CaCuGa (#12) by r2SCAN -> theoretical E_gap 0.00 eV
LuNi2B2 (#15) by r2SCAN -> hyperbolic spectral bandwidth Δ(ħω) 0.00 eV, average interband contribution to Im(ε) in the 800–2500 nm range 33